First-principles data

At the PBEsol ΔSCF on r²SCAN+rVV10 geometries level, a surface Co atom (bonded to 9 Co, and to F and Mo of the adsorbate; level with the adsorbate-free surface's top heavy atom) beside reacted MoF6 (split into F5Mo (on Co) and F (on Co)) on uncovered (0001) face of cobalt (1.19 nm⁻² coverage) (remark: its lab check passed, but had no case like this; other products may be lower; about the mean of a spin-split line) shows a core-level Co 2p3/2 binding-energy shift (relative to the substrate's own line) of -0.09 eV.

According to PBEsol ΔSCF on r²SCAN+rVV10 geometries, a surface Co atom (bonded to H and 7 Si; 0.6 Å below the adsorbate-free surface's top heavy atom) beside reacted SiH(NMe2)3 (split into C6H18N3Si (on Co and Si) and H (on Co)) on clean Si-Co-Si trilayer-terminated CoSi$_2$(111) (0.91 nm⁻² coverage) (remark: its lab check passed, but had no case like this; other products may be lower) has a core-level Co 2p3/2 binding-energy shift (relative to the substrate's own line) of -0.01 eV.